Experimentally, NbSi2 (P6222) has a formation enthalpy of -32.1 kcal/mol (298 K). At the PET-OMat-S (machine-learned potential) level, C40 niobium disilicide shows a formation energy from the elements of -0.5 eV atom⁻¹. At the DFT-PBEsol level, orthorhombic Hf<sub>3</sub>SiO<sub>8</sub> [Immm, no. 71] shows a formation energy from the elements of -3.2 eV atom⁻¹. At the DFT (LDA) level, orthorhombic TiSiGe [Fdd2, no. 43] shows a formation energy from the elements of -0.6 eV atom⁻¹. At the DFT (LDA) level, monoclinic Co<sub>3</sub>IrRu [Cm, no. 8] (remark: doubtful: it includes the strain energy of another functional's geometry) shows a formation energy from the elements of 0.1 eV atom⁻¹. According to PBE+D3(BJ), a two-dimensional structure of orthorhombic GaTeCl [Pnnm, no. 58] (1L) has a formation energy from the elements of -0.7 eV atom⁻¹. At the SCAN level, monoclinic Ge<sub>2</sub>BiSb<sub>3</sub>Te<sub>8</sub> [Pm, no. 6] (remark: doubtful: it includes the strain energy of another functional's geometry) shows a formation energy from the elements of 0.0 eV atom⁻¹. At the SCAN level, orthorhombic InNiZr<sub>2</sub>Zn [Cmmm, no. 65] (remark: doubtful: it includes the strain energy of another functional's geometry) shows a formation energy from the elements of -0.5 eV atom⁻¹. According to PET-MAD-S 1.6 (machine-learned potential), Au4Pb2P3Sb [Cm] has a formation energy from the elements of -0.1 eV atom⁻¹. At the DFT-PBEsol level, trigonal Nb<sub>2</sub>HfCN<sub>2</sub> [P-3m1, no. 164] shows a formation energy from the elements of -1.3 eV atom⁻¹. At the PET-OMAD-S (machine-learned potential) level, trigonal ordered Sn<sub>0.25</sub>Si<sub>1.25</sub>Ge<sub>0.5</sub>C [P3m1, no. 156] shows a formation energy from the elements of 0.3 eV atom⁻¹. At the DFT-PBEsol level, orthorhombic CdYRbAs<sub>2</sub> [Cmc2<sub>1</sub>, no. 36] shows a formation energy from the elements of -0.7 eV atom⁻¹. In the lab, SiO2 (α) shows a formation enthalpy of -910.7 kJ/mol (single crystal, 298.15 K, calorimetry). At the DFT-PBEsol level, triclinic silicon dioxide (SiO<sub>2</sub>) [P1, no. 1] shows a formation energy from the elements of -2.8 eV atom⁻¹. At the DFT (LDA) level, triclinic ordered PdTe<sub>0.75</sub>Se<sub>0.25</sub>S [P1, no. 1] (remark: doubtful: it includes the strain energy of another functional's geometry) shows a formation energy from the elements of -0.3 eV atom⁻¹. According to AM05, monoclinic ordered In<sub>0.2</sub>Al<sub>0.5</sub>Ga<sub>0.3</sub>N [Pm, no. 6] (remark: doubtful: it includes the strain energy of another functional's geometry) has a formation energy from the elements of -0.7 eV atom⁻¹. According to MACE-MPA-0+D3(BJ) (machine-learned potential), trigonal ordered In<sub>0.75</sub>Ga<sub>0.25</sub>Te<sub>0.25</sub>Se<sub>0.75</sub> [P3m1, no. 156] has a formation energy from the elements of -0.4 eV atom⁻¹. At the PET-OMat-S (machine-learned potential) level, tetragonal ordered W<sub>0.5</sub>Mo<sub>0.5</sub>GeSi [P4mm, no. 99] shows a formation energy from the elements of -0.2 eV atom⁻¹. At the DFT-PBEsol level, Li4BaP2 [I41/amd] shows a formation energy from the elements of -0.7 eV atom⁻¹. According to DFT-PBEsol, tetragonal LaVO4 [I41/amd] has a formation energy from the elements of -3.0 eV atom⁻¹. Experimentally, RuO2 (P42/mnm) has a formation enthalpy of -72.8 kcal/mol (298 K). At the LAK level, tetragonal ruthenium oxide (RuO<sub>2</sub>) [P4<sub>2</sub>/mnm, no. 136] shows a formation energy from the elements of -1.4 eV atom⁻¹. At the DFT-PBEsol level, cubic ordered CaZr<sub>0.5</sub>Ti<sub>0.5</sub>O<sub>3</sub> [Fm-3m, no. 225] shows a formation energy from the elements of -3.2 eV atom⁻¹. According to PET-OMat-S (machine-learned potential), orthorhombic NiPdSi<sub>2</sub> [Pmn2<sub>1</sub>, no. 31] has a formation energy from the elements of -0.5 eV atom⁻¹. According to vdW-DF-cx, a sheet of LuVS6 [Pm] (1 layer) (remark: doubtful: it includes the strain energy of another functional's geometry) has a formation energy from the elements of -1.0 eV atom⁻¹. According to PET-MAD-S 1.6 (machine-learned potential), monoclinic HfCaRb<sub>2</sub>Se<sub>4</sub> [C2/m, no. 12] has a formation energy from the elements of -1.7 eV atom⁻¹. At the PET-OMat-S+D3(BJ) (machine-learned potential) level, a two-dimensional structure of monoclinic ordered W<sub>0.5</sub>Mo<sub>0.5</sub>Te<sub>2</sub> [Cm, no. 8] (1L) shows a formation energy from the elements of -0.1 eV atom⁻¹. At the DFT (LDA) level, rhombohedral ordered Hg<sub>0.5</sub>Zn<sub>0.5</sub>Te [R3m, no. 160] shows a formation energy from the elements of -0.2 eV atom⁻¹. According to DFT (LDA), monoclinic Ge<sub>2</sub>Bi<sub>2</sub>Se<sub>2</sub>Te<sub>3</sub> [Cm, no. 8] (remark: doubtful: it includes the strain energy of another functional's geometry) has a formation energy from the elements of -0.1 eV atom⁻¹. According to r2SCAN+D4, Sb2SSeTe [R3m] has a formation energy from the elements of -0.2 eV atom⁻¹. According to DFT-PBEsol, ZnZrO3 [C2/m] has a formation energy from the elements of -2.6 eV atom⁻¹. At the DFT-PBE level, ZnGeO3 [C2/m] shows a formation energy from the elements of -1.5 eV atom⁻¹. At the PBE+D3(BJ) level, a two-dimensional structure of tetragonal ferrous sulfide (FeS) [P4/nmm, no. 129] (1L) shows a formation energy from the elements of -0.5 eV atom⁻¹. According to DFT-PBEsol, rhombohedral Ru<sub>3</sub>IrSe<sub>8</sub> [R-3, no. 148] has a formation energy from the elements of -0.5 eV atom⁻¹. At the DFT-PBE level, 1T-hafnium diselenide [P-3m1, no. 164] (remark: doubtful: it includes the strain energy of another functional's geometry) shows a formation energy from the elements of -1.3 eV atom⁻¹.